Computed values

compound & case & theory & remark & standard deviation σ of the entire In, Ga and H hyperfine pattern in ESR [mT] & rms width of the whole ESR spectrum from In, Ga and H hyperfine coupling with the dominant nucleus omitted [mT] & participation ratio P of the spin distribution (~170-atom cell, whole cell = 1) \\
\hline
amorphous InGaZnO$_{4}$ generated with a cooling rate of 3 K/ps & interstitial H (charge 0; as H on metal; nearest metals Zn at 1.7 Å, Zn at 1.8 Å, Ga at 2.9 Å, Zn at 3.4 Å and Zn at 3.5 Å) & LAK on r2SCAN geometries & not checked against measurements; a learned potential made the glass; this form is never the stable one in HSE06 & 17.4 & 12.8 & 0.047 \\